Simulation summary

optB88-vdW run on tetragonal MnTaTi2 (P4/mmm), (110)-oriented surface, 16.8-Å-thick slab finished: electron work function = 4.66 eV
HSE run on rhombohedral AgPdPt2Mg4 (R-3m) finished: average DOS within approximately ±0.2 eV of the Fermi level = 0.282 states/eV per atom
GGA-PBEsol run on tetragonal Al5CuNi4 (P4/mmm) finished: average DOS within approximately ±0.2 eV of the Fermi level = 0.372 states/eV per atom, GH = 72.25 GPa, E_Hill = 189.2 GPa, single-crystal elastic constant C11 = 207.3 GPa, single-crystal elastic constant C12 = 143.1 GPa, single-crystal elastic constant C13 = 144.2 GPa
MACE-MPA-0 (machine-learned potential) run on trigonal CaH2O2 (P-3m1), neutral V_O defect, 45-atom cell, chemical potentials of the pure elements finished: ΔEf = 4.43 eV
MEAM (force field) run on V11Co (Immm), (001) surface, 18.4 Å film finished: surface energy σ = 2.58 J m⁻²
r²SCAN run on rhombohedral AgTi3S6 (R-3) finished: average DOS within approximately ±0.2 eV of the Fermi level = 0.442 states/eV per atom
HISS run on PtCa2P, film, in (010) orientation,, thickness: approx. 9 Å, indexing: ordered cell (remark: doubtful: this k-mesh is coarse for a metal) finished: electron work function = 3.01 eV
r²SCAN run on 2H-ZnS, Pt_Zn defect, 1 of 18 replaced finished: lattice parameter along the a axis = 3.794 Å, unit-cell edge length c = 6.301 Å, average distance from the dopant site to its 4 nearest neighbors = 2.390 Å, ΔV/V (per-atom volumes) = 0.246 %
r²SCAN run on orthorhombic ordered In0.5Al0.5P0.5As0.5 (Pmm2), (010)-oriented surface, 10.2-Å-thick slab finished: ionization potential = 5.34 eV
r2SCAN+D3(BJ) run on 4H-NbSe2 (P-6m2), Cl_Se defect (site 1 of 4), 1 of 24 replaced finished: average DOS within approximately ±0.4 eV of the Fermi level = 0.705 states/eV per atom
OFR2 run on cubic Cu3SbS4 (P-43m), As_S defect, 12.5% As doping finished: average DOS within approximately ±0.4 eV of the Fermi level = 0.420 states/eV per atom
SOGGA run on CuSiF6 (P-1) finished: largest on-site spin moment = 0.753 μB
r²SCAN run on triclinic InSeO3F (P-1) finished: hole effective mass mh* harmonically averaged over directions = 1.740 m0
HISS run on tetragonal InAg3Mg4 (P4/mmm), neutral V_In defect, supercell size: 64 atoms finished: average DOS within approximately ±0.4 eV of the Fermi level = 0.221 states/eV per atom
rev-vdW-DF2 run on tetragonal VTaCu6Te8 (P-4m2), Sb_Te defect (next to 3 Cu and 1 V), 12.5% Sb doping finished: calculated widest gap in the density of states around EF = 0.516 eV, calculated occupied-unoccupied gap = 0.000 eV
r2SCAN+D3(BJ) run on TiSe2 (R-3m), sheet, 3 layers finished: mean NN distance = 2.547 Å, thickness excluding van der Waals radii = 15.55 Å, mean interlayer spacing ⟨d⟩ = 6.248 Å